Computed values

Na₄Ni₃Sb₂O₁₀ [C2/m] / r²SCAN+U / field gradient Vzz (Sb): -10.4 ×10²¹ V/m² / field gradient's asymmetry (Sb): 0.21 / quadrupole coupling size (Sb): 136 MHz / highest NQR line (Sb): 40.5 MHz
Mn₄GaSe₈ [F4̄3m] / r2SCAN / field gradient Vzz (Mn): 0.25 ×10²¹ V/m² / field gradient's asymmetry (Mn): 0.00 / quadrupole coupling size (Mn): 2.01 MHz / highest NQR line (Mn): 0.602 MHz / field gradient Vzz (Ga): 0.00 ×10²¹ V/m²
EuTiV₂O₈ [C2] / r2SCAN / field gradient Vzz (Eu): 16.7 ×10²¹ V/m² / field gradient's asymmetry (Eu): 0.92 / quadrupole coupling size (Eu): 366 MHz / highest NQR line (Eu): 97.9 MHz / field gradient Vzz (Ti): -2.62 ×10²¹ V/m² / field gradient's asymmetry (Ti): 0.82
La2CdRhO6 [P21/c] / r2SCAN / field gradient Vzz (La): -13.2 ×10²¹ V/m² / field gradient's asymmetry (La): 0.42 / quadrupole coupling size (La): 65.7 MHz / highest NQR line (La): 13.8 MHz / field gradient Vzz (Cd): -3.89 ×10²¹ V/m² / field gradient's asymmetry (Cd): 0.38
orthorhombic Ba(H₂PO₄)₂ / r2SCAN / field gradient Vzz (Ba): 12.7 ×10²¹ V/m² / field gradient's asymmetry (Ba): 0.16 / quadrupole coupling size (Ba): 72.4 MHz / highest NQR line (Ba): 36.3 MHz / field gradient Vzz (P): -4.61 ×10²¹ V/m² / field gradient's asymmetry (P): 0.75
CuPO4 [I-4] / r2SCAN / field gradient Vzz (Cu): -17.3 ×10²¹ V/m² / field gradient's asymmetry (Cu): 0.00 / quadrupole coupling size (Cu): 92.0 MHz / highest NQR line (Cu): 46.0 MHz / field gradient Vzz (P): 0.30 ×10²¹ V/m² / field gradient's asymmetry (P): 0.00
YGaO₃ [C2/c] / r2SCAN / field gradient Vzz (Ga): -5.35 ×10²¹ V/m² / field gradient's asymmetry (Ga): 0.36 / quadrupole coupling size (Ga): 22.1 MHz / highest NQR line (Ga): 11.3 MHz
KNaWF₆ [P3̄1c] / r²SCAN+U / field gradient Vzz (K): -0.61 ×10²¹ V/m² / field gradient's asymmetry (K): 0.00 / quadrupole coupling size (K): 0.889 MHz / highest NQR line (K): 0.444 MHz / field gradient Vzz (Na): 0.39 ×10²¹ V/m² / field gradient's asymmetry (Na): 0.00
NaEu₄S₅ [I4/m] / r²SCAN+rVV10 / field gradient Vzz (Na): -0.42 ×10²¹ V/m² / field gradient's asymmetry (Na): 0.00 / quadrupole coupling size (Na): 1.05 MHz / highest NQR line (Na): 0.524 MHz / field gradient Vzz (Eu): -0.96 ×10²¹ V/m² / field gradient's asymmetry (Eu): 0.09
SrScPd2 [P4/mmm] / r2SCAN / field gradient Vzz (Sr): -6.58 ×10²¹ V/m² / field gradient's asymmetry (Sr): 0.00 / quadrupole coupling size (Sr): 48.5 MHz / highest NQR line (Sr): 8.09 MHz / field gradient Vzz (Sc): 1.92 ×10²¹ V/m² / field gradient's asymmetry (Sc): 0.00
TlNpS₂F [P2₁/m] / r²SCAN+rVV10 / field gradient Vzz (Tl): -2.64 ×10²¹ V/m² / field gradient's asymmetry (Tl): 0.73 / field gradient Vzz (F): 2.94 ×10²¹ V/m² / field gradient's asymmetry (F): 0.47
ZrTa₂Ga [Cmcm] / r2SCAN / field gradient Vzz (Zr): 6.29 ×10²¹ V/m² / field gradient's asymmetry (Zr): 0.13 / quadrupole coupling size (Zr): 26.8 MHz / highest NQR line (Zr): 8.00 MHz / field gradient Vzz (Ga): 5.15 ×10²¹ V/m² / field gradient's asymmetry (Ga): 0.40
CoPd2Se6 [C2/m] / r²SCAN+rVV10 / field gradient Vzz (Co): 2.38 ×10²¹ V/m² / field gradient's asymmetry (Co): 0.78 / quadrupole coupling size (Co): 24.2 MHz / highest NQR line (Co): 4.84 MHz
MnH₂Se₂ [C2/m] / r²SCAN+rVV10 / field gradient Vzz (Mn): 0.18 ×10²¹ V/m² / field gradient's asymmetry (Mn): 0.10 / quadrupole coupling size (Mn): 1.41 MHz / highest NQR line (Mn): 0.423 MHz / field gradient Vzz (H): 3.23 ×10²¹ V/m² / field gradient's asymmetry (H): 0.00
Hf₃RhCu₂ [Cmmm] / r2SCAN / field gradient Vzz (Rh): 2.88 ×10²¹ V/m² / field gradient's asymmetry (Rh): 0.30 / field gradient Vzz (Cu): -0.99 ×10²¹ V/m² / field gradient's asymmetry (Cu): 0.00 / quadrupole coupling size (Cu): 5.27 MHz / highest NQR line (Cu): 2.63 MHz
Ca2NiCuGa [Imm2] / r2SCAN / field gradient Vzz (Ca): -2.30 ×10²¹ V/m² / field gradient's asymmetry (Ca): 0.72 / quadrupole coupling size (Ca): 2.27 MHz / highest NQR line (Ca): 0.460 MHz / field gradient Vzz (Ni): 2.13 ×10²¹ V/m² / field gradient's asymmetry (Ni): 0.89
TlInPaCl6 [P-31c] / r²SCAN+rVV10 / field gradient Vzz (Tl): 6.12 ×10²¹ V/m² / field gradient's asymmetry (Tl): 0.00 / field gradient Vzz (In): 2.04 ×10²¹ V/m² / field gradient's asymmetry (In): 0.00 / quadrupole coupling size (In): 38.0 MHz / highest NQR line (In): 6.34 MHz
Zr₃AuN [Cmcm] / r2SCAN / field gradient Vzz (N): 0.39 ×10²¹ V/m² / field gradient's asymmetry (N): 0.89 / quadrupole coupling size (N): 0.194 MHz / highest NQR line (N): 0.189 MHz
Gd₂YCuAl₃Si₂ [Amm2] / r2SCAN / field gradient Vzz (Cu): -1.12 ×10²¹ V/m² / field gradient's asymmetry (Cu): 0.12 / quadrupole coupling size (Cu): 5.97 MHz / highest NQR line (Cu): 2.99 MHz / field gradient Vzz (Si): -3.84 ×10²¹ V/m² / field gradient's asymmetry (Si): 0.05
Gd₃Ni₂Rh₂Si₄ [Immm] / r2SCAN / field gradient Vzz (Ni): 4.90 ×10²¹ V/m² / field gradient's asymmetry (Ni): 0.76 / quadrupole coupling size (Ni): 19.2 MHz / highest NQR line (Ni): 10.5 MHz / field gradient Vzz (Rh): 4.11 ×10²¹ V/m² / field gradient's asymmetry (Rh): 0.02
BaSrIn₆ [P6̄m2] / r2SCAN / field gradient Vzz (Ba): -2.12 ×10²¹ V/m² / field gradient's asymmetry (Ba): 0.00 / quadrupole coupling size (Ba): 12.1 MHz / highest NQR line (Ba): 6.04 MHz / field gradient Vzz (Sr): -1.09 ×10²¹ V/m² / field gradient's asymmetry (Sr): 0.00
Co2NiPd6 [C2/m] / r2SCAN / field gradient Vzz (Co): 3.60 ×10²¹ V/m² / field gradient's asymmetry (Co): 0.24 / quadrupole coupling size (Co): 36.6 MHz / highest NQR line (Co): 7.79 MHz / field gradient Vzz (Ni): 2.90 ×10²¹ V/m² / field gradient's asymmetry (Ni): 0.87
Ag₂HgF₆ [P1̄] / r²SCAN+rVV10 / field gradient Vzz (Ag): -11.4 ×10²¹ V/m² / field gradient's asymmetry (Ag): 0.03
FrKI2 [R-3m] / r²SCAN+rVV10 / field gradient Vzz (I): 0.049 ×10²¹ V/m² / field gradient's asymmetry (I): 0.00 / quadrupole coupling size (I): 0.811 MHz / highest NQR line (I): 0.243 MHz
CaRu₂GeC [Cmcm] / r2SCAN / field gradient Vzz (Ca): -0.47 ×10²¹ V/m² / field gradient's asymmetry (Ca): 0.06 / quadrupole coupling size (Ca): 0.461 MHz / highest NQR line (Ca): 0.099 MHz / field gradient Vzz (Ru): -8.46 ×10²¹ V/m² / field gradient's asymmetry (Ru): 0.80
VGe₂ [P6₂22] / r2SCAN / field gradient Vzz (V): -1.09 ×10²¹ V/m² / field gradient's asymmetry (V): 0.71 / quadrupole coupling size (V): 1.38 MHz / highest NQR line (V): 0.279 MHz / field gradient Vzz (Ge): -6.92 ×10²¹ V/m² / field gradient's asymmetry (Ge): 0.60
Pd₂AgAl [P4/mmm] / r2SCAN / field gradient Vzz (Pd): 2.38 ×10²¹ V/m² / field gradient's asymmetry (Pd): 0.00 / quadrupole coupling size (Pd): 38.0 MHz / highest NQR line (Pd): 11.4 MHz / field gradient Vzz (Ag): -1.64 ×10²¹ V/m² / field gradient's asymmetry (Ag): 0.00
Y₃Sc₂Al₃ [Immm] / r2SCAN / field gradient Vzz (Sc): -1.58 ×10²¹ V/m² / field gradient's asymmetry (Sc): 0.84 / quadrupole coupling size (Sc): 8.41 MHz / highest NQR line (Sc): 1.66 MHz
Li₄MnPu₃Se₈ [R3̄m] / r2SCAN / field gradient Vzz (Mn): 0.18 ×10²¹ V/m² / field gradient's asymmetry (Mn): 0.00 / quadrupole coupling size (Mn): 1.46 MHz / highest NQR line (Mn): 0.439 MHz
Y₄SbTeSe₂ [P2/m] / r²SCAN+rVV10 / field gradient Vzz (Sb): -1.22 ×10²¹ V/m² / field gradient's asymmetry (Sb): 0.61 / quadrupole coupling size (Sb): 16.0 MHz / highest NQR line (Sb): 4.53 MHz / field gradient Vzz (Te): 4.51 ×10²¹ V/m² / field gradient's asymmetry (Te): 0.33
NaPbAcCl₆ [P4₂nm] / r²SCAN+rVV10 / field gradient Vzz (Na): 0.147 ×10²¹ V/m² / field gradient's asymmetry (Na): 0.98 / quadrupole coupling size (Na): 0.371 MHz / highest NQR line (Na): 0.213 MHz / field gradient Vzz (Pb): 5.70 ×10²¹ V/m² / field gradient's asymmetry (Pb): 0.51
ZnBeS₂ [R3m] / r2SCAN / field gradient Vzz (Zn): -0.27 ×10²¹ V/m² / field gradient's asymmetry (Zn): 0.00 / quadrupole coupling size (Zn): 0.799 MHz / highest NQR line (Zn): 0.240 MHz / field gradient Vzz (Be): -0.085 ×10²¹ V/m² / field gradient's asymmetry (Be): 0.00